Relaxed structures from a DFT study of interstitial Ni at the P core of the 90° Shockley partial in GaP (F-43m)

They can include metastable forms and reference structures, such as a clean host or a free molecule. Learned potentials proposed many of the starting structures, and made any amorphous part.

The defect in the dipole's cell (Ga288NiP288, charge +2), relaxed in r2SCAN:
577
Lattice="18.8726 -18.9398 0.0166 21.1277 18.9398 -0.0294 0 0 15.4207" pbc="T T T"
Ga 17.319 -12.212 0.01
P 10.564 -9.867 0.018
P 17.281 -9.848 0.008
Ga 19.51 -9.065 0.007
P 19.54 -6.702 0.008
P 26.143 -6.727 0.003
Ga 28.357 -5.978 0.02
Ga 8.265 -5.905 0.013
Ga 15.095 -5.899 0.003
Ga 21.767 -5.915 0.004
P 28.408 -3.623 0.011
P 34.813 -3.602 0.012
P 8.181 -3.538 0.009
P 15.21 -3.535 0.001
P 21.883 -3.55 0.002
Ga 3.663 -2.769 0.006
Ga 17.482 -2.753 0.005
P 3.344 -0.404 0.029
P 17.795 -0.401 0.012
Ga 7.591 0.419 0.045
P 20.331 2.76 0.001
P 13.822 2.893 0.004
Ga 29.453 3.467 0.043
Ga 16.017 3.621 0.007
Ga 22.577 3.559 -0.005
P 22.684 5.918 -0.001
P 29.443 5.855 0.02
P 16.078 5.961 0.01
Ga 18.285 6.733 0.001
Ga 24.927 6.692 0.001
Ga 31.689 6.68 -0.006
P 11.673 9.068 -0.007
P 18.298 9.085 0.004
P 24.958 9.059 -0.003
Ga 13.882 9.837 0.03
Ga 27.195 9.845 0.006
Ga 20.51 9.871 -0.005
P 20.467 12.232 -0.009
P 27.167 12.218 -0.009
Ga 16.039 12.983 0.003
Ga 22.683 13.015 -0.014
P 22.574 15.379 -0.025
Ga 18.12 16.164 -0.017
P 13.846 12.184 0.069
Ga 30.634 -2.923 0.165
Ga 13.389 0.598 0.237
P 30.772 -0.603 0.437
Ga 11.158 0.624 1.287
Ni 31.754 0.751 1.73
P 11.76 -3.43 1.805
P 33.495 -0.488 1.803
P 10.569 2.858 1.828
P 16.343 -16.162 1.934
Ga 18.557 -15.366 1.936
P 18.44 -13.008 1.934
P 25.053 -12.98 1.918
Ga 13.937 -12.241 1.939
Ga 20.652 -12.22 1.932
P 13.917 -9.858 1.933
P 20.613 -9.863 1.932
P 27.224 -9.848 1.92
Ga 16.16 -9.063 1.938
Ga 22.825 -9.074 1.932
Ga 29.446 -9.123 1.932
Ga 9.442 -9.049 1.949
P 29.432 -6.79 1.937
P 9.45 -6.65 1.935
P 16.191 -6.69 1.943
P 22.844 -6.719 1.932
Ga 25.057 -5.951 1.929
Ga 18.438 -5.911 1.937
Ga 11.705 -5.828 1.882
P 25.131 -3.593 1.926
P 4.823 -3.547 1.942
P 18.557 -3.546 1.942
Ga 27.341 -2.859 1.934
Ga 14.112 -2.705 1.914
Ga 20.805 -2.75 1.927
P 27.523 -0.488 1.905
P 21.118 -0.396 1.909
Ga 23.386 0.402 1.857
Ga 37.788 0.42 1.889
P 4.085 2.766 1.92
P 17.038 2.765 1.935
P 23.699 2.752 1.911
Ga 25.987 3.504 1.915
Ga 32.945 3.459 1.933
Ga 6.248 3.617 1.885
Ga 19.258 3.562 1.931
Ga 12.733 3.699 1.901
P 19.361 5.922 1.929
P 26.06 5.88 1.921
P 32.82 5.851 1.918
P 12.774 6.018 1.929
Ga 14.991 6.737 1.936
Ga 21.583 6.715 1.926
Ga 8.374 6.759 1.881
P 28.339 9.045 1.933
P 14.99 9.076 1.949
P 21.614 9.078 1.924
Ga 17.193 9.863 1.932
Ga 23.841 9.863 1.922
P 17.149 12.216 1.93
P 23.811 12.23 1.916
Ga 19.35 13.01 1.919
Ga 26.039 13.023 1.919
P 19.239 15.37 1.906
Ga 21.434 16.169 1.9
P 21.147 18.534 1.891
Ga 31.622 -6.006 2.036
Ga 33.728 -2.839 1.951
Ga 7.052 -2.727 1.969
P 14.588 -0.382 2
Ga 4.431 0.413 1.962
Ga 16.802 0.407 1.968
P 30.56 2.636 2.017
Ga 28.318 6.649 1.955
P 6.722 -0.361 2.06
P 31.567 -3.656 2.154
Ga 29.642 0.204 2.465
P 11.213 -0.343 3.528
P 12.81 -6.638 3.837
Ga 10.712 -2.667 3.777
P 24.314 -0.418 3.845
P 36.713 -0.401 3.807
Ga 1.086 0.408 3.84
Ga 26.505 0.377 3.807
Ga 34.456 0.414 3.778
P 13.739 2.782 3.82
P 7.322 2.901 3.837
Ga 22.59 3.555 3.842
Ga 36.345 3.576 3.839
Ga 9.514 3.686 3.765
P 22.696 5.92 3.846
P 9.479 6.014 3.802
Ga 24.938 6.701 3.843
P 24.977 9.077 3.844
P 20.459 12.218 3.846
P 27.216 12.269 3.841
Ga 22.672 13.005 3.841
P 22.558 15.367 3.831
Ga 18.139 16.174 3.834
P 19.664 -16.173 3.865
Ga 21.86 -15.368 3.863
P 15.092 -13.006 3.865
P 21.753 -13.016 3.861
Ga 17.32 -12.216 3.862
Ga 23.952 -12.223 3.856
P 10.561 -9.882 3.87
P 17.283 -9.855 3.862
P 23.91 -9.876 3.858
Ga 19.511 -9.072 3.861
Ga 26.116 -9.108 3.851
Ga 12.793 -9.035 3.855
P 26.109 -6.773 3.858
P 19.539 -6.711 3.861
Ga 28.329 -6.091 3.864
Ga 15.076 -5.878 3.87
Ga 21.762 -5.921 3.859
Ga 8.331 -5.813 3.867
P 28.303 -3.773 3.856
P 21.867 -3.561 3.857
P 34.844 -3.597 3.87
P 15.167 -3.505 3.88
P 8.344 -3.395 3.864
Ga 3.638 -2.778 3.859
Ga 24.09 -2.778 3.854
Ga 17.46 -2.74 3.869
P 3.318 -0.415 3.85
P 17.801 -0.39 3.919
Ga 13.48 0.418 3.902
Ga 20.06 0.406 3.867
P 27.076 2.69 3.873
P 20.344 2.761 3.853
P 34.115 2.759 3.868
Ga 15.959 3.558 3.856
P 29.44 5.808 3.895
P 16.048 5.917 3.862
Ga 18.263 6.704 3.855
Ga 31.685 6.658 3.854
Ga 11.685 6.765 3.854
P 11.672 9.095 3.858
P 18.286 9.062 3.854
Ga 13.891 9.828 3.88
Ga 20.498 9.857 3.851
Ga 27.218 9.877 3.851
P 13.87 12.165 3.913
Ga 16.053 12.985 3.863
Ga 7.645 0.599 4.018
Ga 29.431 3.4 3.974
Ga 30.418 -2.926 4.105
P 29.799 -0.643 4.727
Ga 10.073 0.62 5.305
P 27.726 -0.632 5.555
P 33.451 -0.451 5.694
Ga 37.793 0.413 5.74
P 10.533 2.875 5.701
Ga 8.379 6.751 5.743
P 21.166 18.538 5.747
P 16.335 -16.169 5.8
Ga 18.551 -15.37 5.796
P 18.433 -13.012 5.794
P 25.054 -12.978 5.792
Ga 13.957 -12.211 5.791
Ga 20.648 -12.225 5.791
P 20.607 -9.868 5.791
P 27.226 -9.851 5.778
P 13.928 -9.838 5.781
Ga 9.44 -9.053 5.796
Ga 16.169 -9.058 5.788
Ga 22.819 -9.081 5.785
Ga 29.441 -9.108 5.804
P 29.433 -6.774 5.809
P 9.447 -6.654 5.794
P 16.2 -6.693 5.786
P 22.835 -6.728 5.788
Ga 25.049 -5.973 5.787
Ga 18.443 -5.914 5.789
Ga 11.7 -5.833 5.78
P 4.809 -3.565 5.779
P 18.56 -3.553 5.788
P 25.102 -3.624 5.789
P 11.748 -3.432 5.775
Ga 27.307 -2.941 5.775
Ga 20.805 -2.755 5.787
Ga 33.742 -2.817 5.787
Ga 7.033 -2.744 5.774
Ga 14.07 -2.681 5.825
P 6.552 -0.402 5.832
P 21.101 -0.401 5.8
Ga 4.331 0.415 5.782
Ga 16.66 0.412 5.836
Ga 23.324 0.418 5.786
P 4.084 2.773 5.773
P 17.02 2.762 5.786
P 23.672 2.764 5.78
Ga 25.944 3.544 5.772
Ga 32.952 3.55 5.808
Ga 6.255 3.621 5.792
Ga 12.757 3.607 5.762
Ga 19.252 3.552 5.778
P 19.357 5.916 5.781
P 26.044 5.907 5.778
P 32.853 5.912 5.783
P 12.761 5.953 5.77
Ga 14.975 6.713 5.79
Ga 21.582 6.706 5.774
Ga 28.305 6.668 5.798
P 14.983 9.059 5.804
P 21.613 9.07 5.776
P 28.334 9.056 5.781
Ga 17.191 9.843 5.783
Ga 23.84 9.852 5.772
P 17.157 12.194 5.78
P 23.806 12.22 5.767
Ga 19.352 13.007 5.775
Ga 26.033 13.009 5.763
P 19.244 15.369 5.764
Ga 21.439 16.171 5.762
Ga 31.641 -6.036 5.859
P 31.612 -3.696 5.934
P 14.351 -0.323 5.943
P 30.714 2.695 5.916
Ga 31.304 0.405 6.215
P 9.772 -0.396 7.422
Ga 10.409 -2.705 7.624
P 24.496 -0.41 7.638
Ga 26.792 0.384 7.587
Ga 34.538 0.366 7.593
Ga 9.495 3.666 7.646
P 19.668 -16.174 7.722
Ga 21.864 -15.37 7.72
P 15.081 -13.011 7.722
P 21.762 -13.012 7.717
Ga 17.311 -12.218 7.722
Ga 23.954 -12.19 7.712
P 10.56 -9.867 7.729
P 17.277 -9.853 7.72
P 23.927 -9.842 7.713
Ga 12.8 -9.054 7.712
Ga 19.506 -9.069 7.718
Ga 26.14 -9.068 7.706
P 12.834 -6.671 7.692
P 19.537 -6.705 7.72
P 26.157 -6.718 7.714
Ga 28.375 -5.966 7.732
Ga 8.264 -5.905 7.722
Ga 15.092 -5.901 7.715
Ga 21.764 -5.917 7.717
P 21.875 -3.552 7.716
P 28.435 -3.602 7.725
P 34.837 -3.637 7.704
P 8.181 -3.537 7.719
P 15.207 -3.536 7.713
Ga 3.665 -2.77 7.718
Ga 17.478 -2.753 7.719
Ga 24.102 -2.759 7.709
P 3.353 -0.405 7.747
P 17.786 -0.401 7.727
P 36.754 -0.418 7.67
Ga 1.094 0.405 7.722
Ga 20.024 0.41 7.711
P 27.104 2.725 7.671
P 34.097 2.713 7.72
P 7.348 2.786 7.694
P 20.326 2.762 7.712
P 13.822 2.892 7.713
Ga 16.017 3.62 7.715
Ga 22.571 3.563 7.706
Ga 36.322 3.567 7.704
P 22.682 5.922 7.708
P 29.434 5.854 7.73
P 9.47 5.993 7.667
P 16.078 5.959 7.717
Ga 11.684 6.731 7.695
Ga 18.286 6.731 7.711
Ga 24.924 6.696 7.708
Ga 31.681 6.68 7.708
P 11.675 9.062 7.701
P 18.299 9.083 7.714
P 24.957 9.062 7.705
Ga 13.885 9.823 7.735
Ga 27.194 9.844 7.708
Ga 20.51 9.868 7.705
P 20.469 12.229 7.703
P 27.166 12.217 7.697
Ga 16.053 12.956 7.705
Ga 22.684 13.013 7.697
P 22.577 15.376 7.689
Ga 18.131 16.153 7.693
Ga 7.592 0.419 7.755
Ga 29.416 3.466 7.779
P 13.856 12.166 7.772
Ga 30.659 -2.895 7.916
Ga 13.389 0.598 7.947
P 31.268 -0.604 8.441
Ga 11.159 0.623 8.997
P 33.322 -0.595 9.373
P 11.76 -3.428 9.516
P 10.569 2.856 9.538
P 16.342 -16.169 9.647
Ga 18.556 -15.366 9.648
P 18.438 -13.01 9.645
P 25.053 -12.981 9.629
Ga 13.918 -12.254 9.649
Ga 20.651 -12.219 9.642
P 13.91 -9.866 9.644
P 20.615 -9.861 9.642
P 27.222 -9.853 9.631
Ga 16.154 -9.068 9.649
Ga 22.827 -9.069 9.642
Ga 29.444 -9.136 9.641
P 29.432 -6.806 9.646
P 22.852 -6.713 9.641
P 9.45 -6.646 9.645
Ga 18.435 -5.913 9.649
Ga 25.067 -5.938 9.637
Ga 11.705 -5.825 9.592
P 25.153 -3.577 9.631
Ga 33.752 -2.916 9.646
Ga 27.367 -2.828 9.639
Ga 14.111 -2.704 9.626
Ga 20.801 -2.749 9.641
P 27.669 -0.466 9.557
P 21.114 -0.395 9.624
Ga 23.379 0.406 9.575
Ga 37.77 0.412 9.608
P 4.09 2.764 9.632
P 17.037 2.768 9.647
P 23.69 2.757 9.622
Ga 32.845 3.43 9.638
Ga 25.973 3.518 9.624
Ga 6.251 3.616 9.596
Ga 19.257 3.565 9.645
Ga 12.733 3.698 9.611
P 32.798 5.834 9.627
P 19.359 5.924 9.641
P 26.054 5.891 9.63
P 12.774 6.016 9.639
Ga 14.993 6.731 9.645
Ga 21.582 6.716 9.638
Ga 8.374 6.755 9.592
P 21.614 9.078 9.636
P 28.335 9.058 9.639
Ga 17.195 9.857 9.644
Ga 23.841 9.862 9.633
P 17.152 12.21 9.645
P 23.812 12.229 9.628
Ga 19.351 13.006 9.632
Ga 26.04 13.021 9.628
P 19.24 15.365 9.621
Ga 21.434 16.167 9.614
P 21.136 18.531 9.607
Ga 9.44 -9.043 9.658
P 16.189 -6.694 9.654
Ga 31.63 -6.059 9.742
P 4.824 -3.549 9.654
P 18.554 -3.547 9.654
Ga 7.054 -2.728 9.68
P 14.586 -0.381 9.713
Ga 4.438 0.412 9.677
Ga 16.799 0.409 9.684
Ga 28.309 6.668 9.659
P 14.992 9.068 9.658
P 6.727 -0.362 9.772
P 30.489 2.651 9.751
P 31.59 -3.724 9.86
Ga 29.825 0.365 10.02
P 11.212 -0.342 11.239
Ga 26.584 0.378 11.45
P 12.811 -6.635 11.547
Ga 10.712 -2.666 11.488
P 24.372 -0.41 11.532
P 36.612 -0.411 11.478
Ga 1.085 0.406 11.548
Ga 34.307 0.383 11.461
P 34.066 2.737 11.542
P 13.739 2.783 11.532
P 7.322 2.899 11.548
Ga 36.314 3.555 11.533
Ga 9.515 3.684 11.476
P 9.478 6.01 11.512
P 22.557 15.365 11.544
Ga 18.126 16.172 11.541
P 19.668 -16.175 11.571
Ga 21.863 -15.367 11.572
P 15.077 -13.021 11.571
P 21.753 -13.016 11.57
Ga 17.31 -12.226 11.57
Ga 23.952 -12.223 11.566
P 10.561 -9.871 11.579
P 17.28 -9.861 11.571
P 23.911 -9.875 11.568
Ga 19.508 -9.074 11.57
Ga 26.115 -9.107 11.56
Ga 12.793 -9.031 11.564
P 26.111 -6.771 11.565
P 19.541 -6.711 11.57
Ga 28.332 -6.095 11.569
Ga 15.077 -5.876 11.58
Ga 21.766 -5.918 11.567
Ga 8.332 -5.812 11.578
P 28.319 -3.777 11.55
P 21.879 -3.556 11.563
P 34.837 -3.606 11.596
P 15.168 -3.503 11.591
P 8.345 -3.394 11.576
Ga 3.638 -2.78 11.571
Ga 24.104 -2.768 11.555
Ga 17.46 -2.739 11.581
P 3.317 -0.416 11.56
P 17.802 -0.389 11.633
Ga 13.479 0.419 11.615
Ga 20.062 0.408 11.582
P 27.073 2.708 11.573
P 20.345 2.763 11.566
Ga 15.959 3.56 11.569
Ga 22.591 3.557 11.556
P 16.047 5.918 11.575
P 22.696 5.922 11.56
P 29.427 5.863 11.61
Ga 18.262 6.706 11.569
Ga 24.938 6.704 11.558
Ga 31.683 6.673 11.559
Ga 11.685 6.76 11.564
P 11.671 9.089 11.569
P 18.285 9.064 11.571
P 24.977 9.079 11.557
Ga 13.894 9.809 11.593
Ga 20.498 9.857 11.564
Ga 27.217 9.881 11.563
P 13.874 12.139 11.626
P 20.458 12.218 11.561
P 27.216 12.272 11.552
Ga 16.05 12.976 11.579
Ga 22.672 13.003 11.554
Ga 7.648 0.598 11.73
Ga 29.397 3.481 11.66
Ga 30.439 -2.937 11.776
P 29.849 -0.628 12.243
Ga 10.072 0.621 13.017
P 27.802 -0.619 13.2
P 33.401 -0.443 13.439
Ga 37.748 0.407 13.412
P 10.533 2.875 13.413
P 21.138 18.538 13.437
P 16.328 -16.172 13.488
Ga 18.547 -15.373 13.495
P 18.431 -13.014 13.5
P 25.052 -12.979 13.502
Ga 13.957 -12.209 13.498
Ga 20.646 -12.225 13.499
P 20.608 -9.867 13.5
P 27.223 -9.854 13.488
P 13.929 -9.836 13.489
Ga 16.17 -9.057 13.497
Ga 22.82 -9.078 13.494
Ga 29.438 -9.112 13.513
Ga 9.442 -9.049 13.508
P 29.426 -6.78 13.519
P 9.449 -6.651 13.506
P 16.203 -6.691 13.495
P 22.84 -6.723 13.496
Ga 25.054 -5.963 13.493
Ga 18.446 -5.912 13.497
Ga 11.701 -5.83 13.491
P 4.809 -3.566 13.491
P 18.567 -3.551 13.496
P 25.122 -3.611 13.489
P 11.748 -3.43 13.486
Ga 27.335 -2.926 13.463
Ga 20.814 -2.753 13.493
Ga 33.718 -2.808 13.506
Ga 7.033 -2.744 13.485
Ga 14.071 -2.68 13.536
P 6.551 -0.402 13.542
P 21.128 -0.4 13.502
Ga 4.331 0.414 13.49
Ga 16.661 0.414 13.547
Ga 23.362 0.414 13.478
P 4.084 2.772 13.482
P 17.02 2.763 13.499
P 23.682 2.763 13.492
Ga 25.954 3.542 13.482
Ga 6.255 3.62 13.502
Ga 12.757 3.608 13.474
Ga 19.253 3.553 13.49
Ga 32.939 3.553 13.498
P 19.358 5.917 13.493
P 26.048 5.907 13.492
P 32.854 5.916 13.483
P 12.76 5.954 13.482
Ga 8.378 6.749 13.452
Ga 14.974 6.714 13.506
Ga 21.583 6.707 13.487
Ga 28.301 6.688 13.52
P 14.982 9.059 13.524
P 21.613 9.07 13.489
P 28.332 9.07 13.498
Ga 17.188 9.849 13.499
Ga 23.841 9.852 13.485
P 17.149 12.203 13.503
P 23.807 12.219 13.479
Ga 19.346 13.012 13.486
Ga 26.033 13.008 13.476
P 19.233 15.375 13.474
Ga 21.431 16.173 13.469
Ga 31.636 -6.051 13.56
P 31.601 -3.718 13.621
P 30.697 2.728 13.573
P 14.351 -0.322 13.654
Ga 31.213 0.427 13.796
P 9.772 -0.396 15.134
Ga 10.409 -2.705 15.335
P 24.526 -0.411 15.339
Ga 26.839 0.384 15.269
Ga 34.544 0.388 15.32
P 19.661 -16.175 15.425
Ga 21.859 -15.372 15.427
P 15.09 -13.001 15.428
P 21.758 -13.014 15.426
Ga 23.951 -12.193 15.421
P 23.922 -9.847 15.423
Ga 12.803 -9.052 15.421
Ga 26.134 -9.075 15.415
P 12.836 -6.67 15.402
Ga 24.113 -2.759 15.411
P 36.761 -0.409 15.368
Ga 1.08 0.404 15.415
Ga 20.037 0.407 15.411
P 27.135 2.724 15.383
P 34.123 2.739 15.401
P 7.347 2.786 15.405
Ga 36.342 3.579 15.398
Ga 9.494 3.668 15.357
P 9.47 5.996 15.377
Ga 11.684 6.736 15.407
